DFT results

crystal	method	result
Tl knocked out of AlAs at −1.5% strain	VASP (LDA)	least electron energy that displaces 697 keV; energy of the Frenkel pair 5.80 eV; barrier against return 0.258 eV; pair's relaxation volume -6.37 Å³
knock-on displacement of Ge in SiC at a strain of −2.5%	PBEsol Born-Oppenheimer dynamics with relativistic knock-on kinematics	least electron energy that displaces 520 keV
Al knocked out of GaAs at +2% strain	PBEsol Born-Oppenheimer dynamics with relativistic knock-on kinematics	least electron energy that displaces 81.4 keV
Cd knocked out of GaN at +0.5% strain	VASP (LDA)	least electron energy that displaces 674 keV; energy of the Frenkel pair 10.1 eV; barrier against return 0.135 eV; pair's relaxation volume 14.4 Å³
Sn PKA in the Ge lattice	VASP (LDA)	least electron energy that displaces 425 keV; energy of the Frenkel pair 4.65 eV; barrier against return 0.947 eV; pair's relaxation volume -4.83 Å³
knock-on displacement of Tl in GaSb at a strain of +0.3%	PBEsol Born-Oppenheimer dynamics with relativistic knock-on kinematics	least electron energy that displaces 429 keV
knock-on displacement of Cd in AlAs at a strain of +1.5%	VASP (LDA)	least electron energy that displaces 297 keV; energy of the Frenkel pair 3.92 eV; barrier against return 0.284 eV; pair's relaxation volume -5.19 Å³